PET-OMat-S (machine-learned potential) predicts that AuSi [P63/mmc] has a K0 of 103 GPa. r²SCAN predicts that BaZn2O3 [Immm] has a K0 of 128 GPa.